First-principles data

formula, symmetry, system, method, remark, result
Ta8Ru, I4/mmm, -, DFT-HSE06, doubtful: it includes the strain energy of another functional's geometry, E_form -0.19 eV atom⁻¹
Hf2V3Fe, P63/mmc, "(10-10) surface, 8.9 Å film", HSEsol, -, work function Φ 3.49 eV
triclinic Al2AgCuS2Te2, P1, -, rSCAN, -, orientationally averaged effective hole mass (harmonic average) 0.458 m0
HfTa3C4, Cmmm, "neutral C vacancy (next to 1 Hf and 5 Ta), 32-atom cell, from the pure elements", DFT-r2SCAN, -, formation energy 0.83 eV
tetragonal Zn3NbZr4, P4/mmm, "Na_Zr (next to 4 Nb, 4 Zn and 6 Zr), with 12.5% sodium", SOGGA, -, electronic DOS in a window of about ±0.4 eV centered on the Fermi energy 0.864 states/eV per atom
YCu2As2, P-3m1, -, r2SCAN-L, -, electronic DOS in a window of about ±0.2 eV centered on the Fermi energy 0.476 states/eV per atom
tetragonal Nb4TiC4, I4/m, "neutral Nb_Ti, 36-atom host supercell, chemical potentials taken from the elemental phases", BEEF-vdW, doubtful: it includes the strain energy of another functional's geometry, formation energy 0.56 eV
tetragonal AuPt6W, P4/mmm, "Ga_Au, sublattice concentration 1/4", DFT-r2SCAN, -, lattice constant a 3.963 Å; c lattice constant 7.874 Å; avg. dopant–NN distance (12 neighbors) 2.796 Å; volume change per atom -0.526 %
rhombohedral Ni4MgP2, R-3m, "(10-11) surface plane, film 9.7 angstroms in thickness", HSE12, -, work function Φ 4.67 eV
Y3O, P6322, "neutral C interstitial, 24-atom cell", DFT-r2SCAN, -, electronic DOS in a window of about ±0.4 eV centered on the Fermi energy 1.016 states/eV per atom
cubic BN, F-43m, -, DFT-PBEsol, -, median optical transition energy E_med 12.12 eV
tetragonal Cd2CaSbBr3, P4/mmm, -, DFT-r2SCAN, -, volume 30.4 Å³ per atom
tetragonal PdCo3Fe4, I4/mmm, "(100) surface plane, film 3.8 angstroms in thickness", PBEsol+DMFT, -, calculated energy gap 0.00 eV
tetragonal InAgAu2, I-4m2, -, DFT-r2SCAN, -, calculated energy gap 0.00 eV
rhombohedral Al2Co2Ti, R3m, -, DFT-PBEsol, -, lattice constant a 2.739 Å; c lattice constant 30.03 Å; theoretical density 5.608 g/cm³; ⟨dNN⟩ 2.468 Å; minimum nearest-neighbour distance 2.456 Å
monoclinic Bi2Ru6Ti4SbAs, Cm, -, DFT-PBEsol, -, E_form -0.35 eV atom⁻¹